First-principles data

[r²SCAN+rVV10] pristine W(110), surface W atom (bonded to 10 W, and to N and Ta of the adsorbate; 0.1 Å above the adsorbate-free surface's top heavy atom) beside reacted Ta(NMe2)5 (split into C8H24N4Ta (on W) and C2H6N (on W)), adsorbate coverage of 0.88 per nm² (remark: other products may be lower): shortest bond length W-W = 2.72 Å, longest bond length W-W = 3.26 Å, bond length W-N (to the adsorbate) = 2.26 Å, bond length W-Ta (to the adsorbate) = 2.87 Å